Calculated properties

compound  space group  case  theory  remark  result
monoclinic zirconia  P2₁/c, #14  C(O)–Si(Zr), charge +1, spin 1/2, on the O site with 4 Zr at a mean 2.21 Å, about C1 symmetry, nucleus: O with 1 Si at 1.65 Å and 2 Zr at 2.13 to 2.20 Å, 2.68 Å from the atom with the most spin  PBEsol on HSE06 geometries  this charge is never the stable one  isotropic ¹⁷O hyperfine coupling a -4.01 MHz; axial ¹⁷O hyperfine coupling b (A∥ = a + 2b) -1.59 MHz; quadrupole coupling eQVzz/h of ¹⁷O -2.78 MHz; net spin on the atom (in its Voronoi cell) 0.011 electrons
a-InGaZnO (In:Ga:Zn = 1:2:1)  -  random atom, no defects introduced  LAK ΔSCF on r2SCAN geometries  not checked against measurements; a learned potential made the glass  core-level O 1s binding-energy shift (relative to its element's mean in the defect-free film, mean over 64 sites) 0.01 eV; core-level O 1s binding-energy shift (relative to its element's mean in the defect-free film, lowest of 64 sites) -0.84 eV; core-level O 1s binding-energy shift (relative to its element's mean in the defect-free film, highest of 64 sites) 0.93 eV; scatter (1σ) of the core-level O 1s binding-energy shift (over 64 sites) 0.43 eV; core-level O 1s binding-energy shift (relative to its element's mean in the defect-free film, mean over the 6 sites where it's bonded to 2 Ga and 1 Zn) 0.21 eV; core-level O 1s binding-energy shift (relative to its element's mean in the defect-free film, mean over the 3 sites where it's bonded to 3 Ga) 0.54 eV
vacant oxygen site near the boundary between amorphous SiO₂ and the (-201) face of β-phase Ga₂O₃  -  1.0 Å deep, β-Ga₂O₃ side of interface 1  HISS  one site in one model; shallow levels aren't counted  stable charge with the Fermi level at the VBM of β-Ga2O3 2 e; stable charge with the Fermi level at the CBM of β-Ga2O3 0.00 e
S-substituted InSb (F-43m, 3.12% S occupancy on the Sb site, 4.5×10²⁰ cm⁻³)  -  ordered doping with neutral centers, lattice parameters constrained to undoped r2SCAN+rVV10 values, excluding spin-orbit coupling  TASK on r2SCAN geometries  not checked against measurements  shift of the valence band edge on doping (aligned at the host's cores) -0.078 eV; spectral weight kept by the valence band edge 95 %; share of the valence band edge on S 0.9 %; shift of the conduction band edge on doping (aligned at the host's cores) -0.216 eV; spectral weight kept by the conduction band edge 88 %; share of the conduction band edge on S 2.3 %
6-layer stack of WS₂ in AbA BcB CaC AbA CaC AbA stacking  -  sites labeled bottom to top, uppercase for anions and lowercase for cations  HSE06 on r2SCAN+rVV10 geometries  not checked against measurements  share of the valence band maximum on layer 6 from the bottom 5 %; conduction band minimum relative to the vacuum above (at K) -3.945 eV; share of the conduction band minimum on layer 1 from the bottom 100 %; share of the conduction band minimum on layer 2 from the bottom 0.00 %; share of the conduction band minimum on layer 3 from the bottom 0.00 %; share of the conduction band minimum on layer 4 from the bottom 0.00 %
substitutional As at a Si site of the coincidence interface joining Si-terminated NiSi₂(111) to N-terminated TiN(111)  -  solute at an Si site, 1.7 Å from the interface plane, 0.88 nm² of interface per solute atom, matching 7:12 surface unit cells, rotated 10.9°, TiN at -2.8% and -2.8% strain  r²SCAN  not checked against measurements; an idealized interface, with no sites tried inside the TiN  segregation energy from a substitutional site in bulk NiSi2 (negative if bound) -0.48 eV
a single In adatom at an A step (with a square microfacet) of Pd(111)  -  -  transition-state theory on RPBE with PBEsol's prefactor  the same calculation in r2SCAN+rVV10 missed its lab check on barriers; the slab's magnetism may be an artefact  rate per path of hopping along the step's foot (25 °C) 8.4e+07 s⁻¹; rate per path of hopping along the step's foot (100 °C) 6.8e+08 s⁻¹; rate per path of hopping along the step's foot (250 °C) 7.4e+09 s⁻¹; rate per path of hopping along the step's foot (400 °C) 2.8e+10 s⁻¹
HfO₂-on-SiO₂ dielectric stack on the (001) surface of silicon  -  mean line of the regular Hf atoms inside the amorphous HfO2 in a stack  r2SCAN ΔSCF on HSE06 geometries  one small model of the interface  difference of the Hf 4f binding energy from that of gaseous HfF4 (the solid's counted from the valence band maximum of Si, and the gas's from the vacuum level) -8.02 eV
bare a-Al₂O₃  -  surface O atom (bonded to 3 Al; 1.3 Å below the adsorbate-free surface's top heavy atom) beside intact adsorbed MeOH, surface coverage 0.90 nm⁻²  r2SCAN on r2SCAN+rVV10 geometries  one small patch, and a learned potential made the glass; at best metastable, as a reacted form is lower  Bader charge of O (ground state) -1.65 e; Bader charge of O (with the core hole, counting its charge) -0.92 e
Rh  Fm-3m  cleavage through a sheet of interstitial H in the (111) plane, 8.0 H per nm² or 1 per 2 primitive cells of the plane, neutral cell, cut between atomic planes 2.19 Å apart  r2SCAN+rVV10 on r2SCAN geometries  not checked against measurements  change in the rigid work of separation per H atom (from the pure crystal's) -0.70 eV; peak traction (in rigid separation, estimated at r2SCAN's peak opening) 31.4 GPa; relative change in the peak traction (from the pure crystal's, estimated at r2SCAN's peak opening) -15.2 %
clean (10-10)-oriented AlN surface  -  Cl atom (bonded to Cl) of intact adsorbed Cl2, surface coverage 1.08 nm⁻²  r2SCAN ΔSCF on r2SCAN+rVV10 geometries  not checked against measurements; at best metastable, as a reacted form is lower  core-level Cl 2p3/2 binding-energy shift (relative to Cl bonded to Cl in gaseous Cl2) -5.67 eV; initial-state part of the Cl 2p3/2 shift (relative to Cl bonded to Cl in gaseous Cl2) -2.63 eV; final-state (screening) part of the Cl 2p3/2 shift (relative to Cl bonded to Cl in gaseous Cl2) -3.04 eV
dissociation of adsorbed N₂O to adsorbed N₂ and O on Ir(111) with 3.1 preadsorbed acetylacetonate ligands per nm²  -  1.61 nm² cell, acac: acetylacetonate  harmonic transition-state theory on RPBE//rev-vdW-DF2  the layer rearranges into a lower form than its reference; the layer has a lower arrangement that the search missed; the search may have missed a lower arrangement of the layer  log10 of the backward rate constant in s⁻¹ (300 °C, per site at unit coverages) -0.7
amorphous Ga-Zn-O with Ga:Zn = 1:1  -  O atom (neighbours Ga at 1.92 Å (which has 4 O), Ga at 1.93 Å (4 O), Zn at 2.08 Å (4 O), Ga at 2.18 Å (5 O)), quenched sample no. 3, free of defects, convolved with a 1 eV broadening function, energies calibrated on the observed peak of ZnO  LAK with a full core hole on r2SCAN geometries  not checked against measurements; a learned potential made the glass  peak cross-section of the O K-edge absorption (1st of 2 peaks) 1.91 Mb; peak cross-section of the O K-edge absorption (2nd of 2 peaks) 1.02 Mb
uncovered (111) face of CoSi₂ with a terminal silicon–cobalt–silicon trilayer  -  C atom (bonded to 3 H and O; one of 4 alike) of intact adsorbed Ti(OMe)4, surface coverage 0.91 nm⁻²  RPBE ΔSCF on r2SCAN+rVV10 geometries  not checked against measurements  core-level C 1s binding-energy shift (relative to C bonded to 3 H and O in gaseous Ti(OMe)4, after adding the adsorbate-free surface's work function) -0.27 eV
vitreous Zr₂Al₂O₇  -  reaction Zr-O + HBr → Zr-Br + H-O of one molecule with one Zr-O bond, at one 2.17 Å bond picked for a low transition state and for a low product, with the attacked Zr bonded to 7 O, and the leaving O to 1 Al and 2 Zr at angles of 99° and 138° to the bond, before the molecule comes  r2SCAN+rVV10  a learned potential made the glass  Bader charge of the attacked Zr 2.66 e; Bader charge of the leaving O -1.44 e
(Mg, Ti)-codoped w-AlN with Mg on 16.7% and Ti on 16.7% of cation sites  -  (0001) film, equibiaxial strain 0%, one SQS realization (Al₃₂Mg₈Ti₈N₄₈), lowest unconstrained path found for polarization switching in 48 f.u.  HSE06 on r2SCAN+rVV10 geometries  -  calculated band gap (at the transition state) 2.8 eV